r²SCAN+rVV10 predicts that a surface In atom (bonded to 5 O, and to S of the adsorbate; 1.6 Å below the adsorbate-free surface's top heavy atom) beside reacted EtSH (split into C2H5S (on In) and H (on O)) on hydroxylated (111)-oriented slab of bixbyite In2O3 with 3.4 bridged OH groups per nm² (surface coverage 0.56 nm⁻²) (remark: other products may be lower) has a distance from In to its nearest bonded O neighbour of 2.10 Å, a largest bonded In–O distance of 2.39 Å and a d(In–S_ads) of 2.53 Å. LDA gives polar orthorhombic (Pca21) Hf0.5Zr0.5O2 with Gd on 6.25% of the cation sites and compensating vacancies on 1.56% of the O sites ((001) film, in-plane biaxial strain +1%, a single quasi-random Hf15Zr15Gd2O63 configuration) (remark: not checked against measurements) an a lattice parameter of 5.265 Å, a b-axis length of 5.065 Å and a c of 5.011 Å. r²SCAN+rVV10 predicts that the band of the antisymmetric C-H stretch of CH3 bonded to Si (4 modes per cell) at the reacting site after the step O-H* + SiMe2(NMe2)2 → O-SiMe2(NMe2)* + HNMe2 on surface-hydroxylated α-Al2O3(0001) with bridge-bonded OH at an areal density of 15.3 nm⁻² (in-plane cell area of 1.4 nm²) (remark: such values missed their lab check in r2SCAN+rVV10; the product may have lower forms) has a minimum harmonic wavenumber among the band's modes of 3075 cm-1 and a harmonic vibrational frequency of the band's highest mode of 3111 cm-1. r2SCAN predicts that bulk Si (Fd-3m) containing As_Si defects at a site fraction of 1.85% (9.2×10²⁰ cm⁻³) (without spin-orbit coupling, periodic arrangement of neutral dopant atoms, undoped bulk r2SCAN cell dimensions) (remark: the same calculation in HSE06 missed its lab check) has an optical effective mass of electrons m*_opt of 0.371 mₑ and a ħω_p of 1.85 eV. rev-vdW-DF2 predicts that the TS geometry for migration of atomic hydrogen into Ir(111) (the most weakly bound atom of an adsorbed layer of 10.3 H atoms/nm² (6 per cell), with the others left on the surface, between its most stable site up to 2.15 Å deep and that 2.15 to 4.3 Å deep) has a height h of H above the top atoms of the bare surface of -2.17 Å, a nearest H–Ir separation of 1.70 Å, a d(H–H) to the nearest other atom of the adlayer of 3.83 Å and a Bader effective charge of H of -0.12 e. HSE06 on r²SCAN geometries gives an O atom (bonded to 1 In and 3 Zn; 3.67 Å from the defect) at an O vacancy (charge +2; the missing O was bonded to 4 In; nearest metals In at 2.2 Å, In at 2.5 Å, In at 2.6 Å, In at 2.6 Å and Zn at 2.9 Å) in a-InZnO (In:Zn = 1:3) (remark: such values missed their lab check; a learned potential made the glass) an oxygen-17 quadrupolar coupling C_Q of -2.61 MHz. ωB97M-V/C-PCM//B3LYP-D4 gives the cleavage of the Si–O bond by HF in water for the Si(OH)2F-OSi(OH)3 cluster model of SiO2 (explicit solvation by 3 further H2O, 1 mol dm⁻³ etchant, by an associative mechanism) (remark: this method missed its lab check; the change with temperature is unreliable) a log₁₀(k_TST/s⁻¹) per bond (80 °C, [etchant] = 1 M) of 5.1. B2GP-PLYP-D3(BJ)//ωB97X-D3(BJ) predicts that gaseous Zr(OEt)2 (name: diethoxozirconium) (remark: not checked against measurements; a ground state's spin is unsure; spin-contaminated; an electronic state is unsure) has an electron affinity at the fixed neutral geometry of 0.22 eV. ωB97M-V//ωB97X-D3(BJ) gives the gas-phase dissociative electron attachment e⁻ + ZrCpH3 → ZrH3⁻ + Cp (remark: not checked against measurements; a ground state's spin is unsure) a 0 K thermochemical limit for the reaction of 3.96 eV. transition-state theory on rev-vdW-DF2//r²SCAN+rVV10 gives the reaction Hf(NMe2)4 → C8H23HfN4* + H* (by C-H scission; Hf(NMe2)4 = tetrakis(dimethylamido)hafnium) at a full inhibitor layer of acetylacetone (enol) (bound by Hacac → C5H7O2* + ½ H2; 2.7 per nm²), less one molecule per cell, on W(110) (clean surface) (A = 1.48 nm², P = 10 Pa) (remark: not checked against measurements; assumes that the H is carried off; with estimated vibrations) a lg(r_net / s⁻¹) per site, competing pathways excluded, T = 150 °C of -1.5, a lg(r_net / s⁻¹) per site, competing pathways excluded, T = 250 °C of -2.5 and a lg(r_net / s⁻¹) per site, competing pathways excluded, T = 350 °C of -3.2. r2SCAN predicts that a titanium-for-aluminum substitution (Ti_Al) in yttrium aluminum garnet (Al5Y3O12) (substitutional site 16a, coordination number 6 with O ligands, mean bond length at the site 1.92 Å) (remark: the spin is unsure) has a N_unpaired (q = +1) of 0.0, a N_unpaired (q = 0) of 1, a N_unpaired (q = -1) of 2, a Ti site-projected magnetic moment inside the PAW augmentation sphere, defect charge 0 of 0.89 Bohr magnetons and a Ti site-projected magnetic moment inside the PAW augmentation sphere, defect charge -1 of 1.30 Bohr magnetons. DD-r²SCAN gives interstitial Ag in alpha-quartz SiO2 in P3221 (net spin 1 μB at charge +2 and 0 μB at charge +1) (remark: such barriers missed their lab check, and real ones can be far lower) a classical hole-capture energy barrier from the crossing of the configuration-coordinate curves, initial charge +1 of 0.01 eV and a ΔEb for h⁺ capture (Marcus), initial charge state +1 of 0.01 eV. LAK with a full core hole on r²SCAN geometries predicts that an O atom (neighbours Ga at 1.91 Å (which has 5 O), Zn at 2.01 Å (5 O), In at 2.08 Å (4 O); 2.61 Å from the defect) at an O vacancy (charge 0; the missing O was bonded to 2 In, 1 Ga and 1 Zn; nearest metals In at 1.8 Å, Zn at 1.9 Å, Ga at 2.2 Å, In at 2.7 Å and Zn at 3.2 Å) in amorphous InGaZnO4 (remark: such values missed their lab check; a learned potential made the glass) has an O K-edge onset energy relative to that of the same atom in the defect-free cell of -0.34 eV and an O K-edge absorption centroid shift relative to the same atom without the defect of -0.22 eV. HSE06-D3//r²SCAN+rVV10 predicts that C2H6 on 2×1-reconstructed Si0.5Ge0.5(100) with both atoms of each dimer capped by one H (molecularly adsorbed at 0.82 per nm²) (remark: not checked against measurements; one random arrangement of the alloy) has an electronic adsorption energy ΔE_ads, exothermic negative of -0.25 eV. RPBE on rescaled r²SCAN geometries predicts that a freestanding 1.02-nm-thick (100)-oriented thin film of ScAl3 in Pm-3m, cubic (5 atomic layers, Al-terminated on both sides, T = 300 K, transport along [010]) (remark: not checked against measurements) has a Sharvin conductance per unit width of 7.19 G₀/nm, a conductance per unit cross-section in the ballistic limit of 0.539 ×10¹⁵ S/m², a per-area ballistic conductance ratio (G/A)/(G/A)_bulk of 0.938 and a conductivity relative to bulk at the same constant relaxation time of 0.871. rev-vdW-DF2 gives Bi substituting for W in free-standing monolayer 2H-WS2 (remark: such values missed their lab check) a charge-state transition level (+1/0) referenced to the VBM of -0.04 eV, a charge-state transition level (+1/0) under the CBM of 1.91 eV, an ε(+1/0) − E_vac of -5.97 eV, a charge-state transition level (0/−1) referenced to the VBM of 0.87 eV, a charge-state transition level (0/−1) under the CBM of 1.00 eV and an ε(0/-1) − E_vac of -5.06 eV.